First-principles data

RPBE//r2SCAN+rVV10 gives the removal of one surface atom as SiS(g) on C54-type TiSi₂(001), clean and reconstructed, after S adsorption at 5.1 nm⁻² (1.57 nm^2 surface supercell) (remark: not checked against measurements; a rebuilt layer, which a real surface needn't reach; an upper bound) an energy cost of removal at the easiest site found, with any ligands abstracted from the surface of 3.65 eV. RPBE//r2SCAN+rVV10 predicts that the removal of one surface atom as PO(g) on InP(110) + 12.2 O/nm² (adsorbed on the bare surface) (1.47 nm^2 surface supercell) (remark: not checked against measurements; a rebuilt layer, which a real surface needn't reach; an upper bound) has an energy cost of removal at the easiest site found, with any ligands abstracted from the surface of 5.53 eV. rev-vdW-DF2//r2SCAN+rVV10 gives the removal of one surface atom as NH3(g) on ZrN(100) + 4.8 H/nm² (adsorbed on the bare surface) (0.84 nm^2 surface supercell) (remark: not checked against measurements; a rebuilt layer, which a real surface needn't reach; an upper bound) an energy cost of removal at the easiest site found, with any ligands abstracted from the surface of 2.78 eV. HSE06//r2SCAN+rVV10 predicts that the removal of one surface atom as GaF3(g) on GaN(101̄0) + 8.1 F/nm² (adsorbed on the bare surface) (0.99 nm^2 surface supercell) (remark: not checked against measurements; a rebuilt layer, which a real surface needn't reach; an upper bound) has an energy cost of removal at the easiest site found, with any ligands abstracted from the surface of 4.70 eV. r2SCAN+rVV10 gives the removal of one surface atom as H2O(g) on TiO₂(001) (anatase, initially bare) after HBr adsorption to a surface coverage of 1.6 per square nanometer (1.28 nm^2 surface supercell) (remark: not checked against measurements; a rebuilt layer, which a real surface needn't reach; an upper bound; the starting surface has a lower form) an energy cost of removal at the easiest site found, with any ligands abstracted from the surface of 1.64 eV. HSE06//r2SCAN+rVV10 predicts that the removal of one surface atom as SiCl(g) on HCl/4H-SiC(112̄0) at 3.7 HCl nm⁻², from the clean surface (1.07 nm^2 surface supercell) (remark: not checked against measurements; an upper bound) has an energy cost of removal at the easiest site found, with any ligands abstracted from the surface of 8.96 eV. RPBE//r2SCAN+rVV10 gives the removal of one surface atom as NbF5(g) on initially bare Nb(110), after adsorbing 13.0 F per nm² (0.92 nm² cell) (remark: not checked against measurements; an upper bound) an energy cost of removal at the easiest site found, with any ligands abstracted from the surface of 5.32 eV. RPBE//r2SCAN+rVV10 predicts that the removal of one surface atom as IrO2(g) on Ir(111) + 11.8 O/nm² (adsorbed on the bare surface) (0.76 nm^2 surface supercell) (remark: not checked against measurements; a rebuilt layer, which a real surface needn't reach; an upper bound) has an energy cost of removal at the easiest site found, with any ligands abstracted from the surface of 2.72 eV. rev-vdW-DF2//r2SCAN+rVV10 gives the removal of one surface atom as Mo(g) on initially bare Mo(211), after adsorbing 1.0 N per nm² (0.97 nm² cell) (remark: not checked against measurements; an upper bound; its electronic state is in doubt; r2SCAN+rVV10's magnetism here may be an artefact) an energy cost of removal at the easiest site found, with any ligands abstracted from the surface of 7.93 eV. r2SCAN+rVV10 predicts that the removal of one surface atom as SiHBr2(g) on initially bare Si(111), with adatoms and rest atoms (2×2), after adsorbing 5.9 HBr per nm² (1.53 nm² cell) (remark: not checked against measurements; a rebuilt layer, which a real surface needn't reach; an upper bound) has an energy cost of removal at the easiest site found, with any ligands abstracted from the surface of 3.03 eV. HSE06//r2SCAN+rVV10 predicts that the removal of one surface atom as AsBr3(g) on GaAs(110) + 11.8 Br/nm² (adsorbed on the bare surface) (1.35 nm^2 surface supercell) (remark: not checked against measurements; a rebuilt layer, which a real surface needn't reach; an upper bound) has an energy cost of removal at the easiest site found, with any ligands abstracted from the surface of 0.95 eV. RPBE//r2SCAN+rVV10 predicts that the removal of one surface atom as YBr3(g) on hydroxylated bixbyite Y2O3(111), with 3.1 bridging OH per nm², after replacing 2.1 OH per nm² by Br (1.94 nm² cell) (remark: not checked against measurements; an upper bound) has an energy cost of removal at the easiest site found, with any ligands abstracted from the surface of 9.07 eV. rev-vdW-DF2//r2SCAN+rVV10 predicts that the removal of one surface atom as SiCl4(g) on (0001)-oriented α-quartz SiO₂ with 2 Cl in place of each of 2.8 O atoms per nm² of its originally bare, siloxane-bridged surface (1.44 nm^2 surface supercell) (remark: not checked against measurements; a rebuilt layer, which a real surface needn't reach; an upper bound) has an energy cost of removal at the easiest site found, with any ligands abstracted from the surface of 8.44 eV. rev-vdW-DF2//r2SCAN+rVV10 gives the removal of one surface atom as TiCl4(g) on initially bare tetragonal SrTiO3(001), TiO2-ended, after replacing 2.5 O per nm² by 2 Cl each (1.21 nm² cell) (remark: not checked against measurements; an upper bound) an energy cost of removal at the easiest site found, with any ligands abstracted from the surface of 4.79 eV. RPBE//r2SCAN+rVV10 predicts that the removal of one surface atom as NbH(g) on initially bare NbN(100), after adsorbing 7.7 H per nm² (0.78 nm² cell) (remark: not checked against measurements; a rebuilt layer, which a real surface needn't reach; an upper bound) has an energy cost of removal at the easiest site found, with any ligands abstracted from the surface of 7.42 eV. rev-vdW-DF2//r2SCAN+rVV10 gives the removal of one surface atom as SiF4(g) on β-Si3N4(0001) with 6.0 F and 6.0 NH per nm², after adsorbing 4.0 HF per nm² (1.50 nm² cell) (remark: not checked against measurements; a rebuilt layer, which a real surface needn't reach; an upper bound) an energy cost of removal at the easiest site found, with any ligands abstracted from the surface of 3.24 eV.